DFT results

Q: What does DD-PBE0 on HSE06 geometries give for a Ru substitutional on Al in aluminum nitride (AlN) (charge 0, spin 1/2, about C1 symmetry, nucleus: Ru with 4 N at 2.01 to 2.10 Å, part of the defect and with the most spin) (remark: not checked against measurements)?
A: The quadrupole coupling eQVzz/h of ¹⁰¹Ru is -132 MHz.